* SnSi4C2Ge3 (space group Imm2, no. 44): LAK (remark: doubtful: it includes the strain energy of another functional's geometry) heat of formation 0.4 eV per atom
* InGa2Ge (space group P4/mmm, no. 123): DFT-r2SCAN heat of formation 0.2 eV per atom
* AgCu3 (space group Cmmm, no. 65): DFT-PBEsol heat of formation 0.1 eV per atom
* MgCd3Te2SSe (space group Pm, no. 6): DFT-r2SCAN heat of formation -0.8 eV per atom
* ZnSnSSe (space group R-3m): DFT-r2SCAN heat of formation -0.5 eV per atom
* Sc2InS (space group R-3m): optB88-vdW (remark: doubtful: it includes the strain energy of another functional's geometry) heat of formation -1.3 eV per atom
* Ca3Sb2S4Te2 (space group R-3m, no. 166): HSE06+D3(BJ) heat of formation -1.5 eV per atom
* InB3PSb3 (space group Pmm2): DFT-r2SCAN heat of formation 0.2 eV per atom
* Rh2CuAl (space group P4mm, no. 99): DFT-PBEsol heat of formation -0.3 eV per atom
* TiNb2CN2 (space group P-3m1): WC heat of formation -1.3 eV per atom
* Ba3HfTi2P6 (space group C2/m, no. 12): r²SCAN+D3(BJ)+SOC heat of formation -1.2 eV per atom
* ordered In2Sb0.5As2.5 (space group Imm2, no. 44): SG4 heat of formation 0.0 eV per atom
* Ba3La (space group Fm-3m, no. 225): PET-OMat-S (machine-learned potential) heat of formation 0.2 eV per atom
* In3GaP3Sb (space group Pmm2): DFT-PBEsol heat of formation -0.2 eV per atom
* AgGa3As2Te2 (space group P-4m2, no. 115): SCAN+rVV10 heat of formation -0.3 eV per atom
* Zr4LiCu (space group Cmmm): MACE-MPA-0 (machine-learned potential) heat of formation 0.0 eV per atom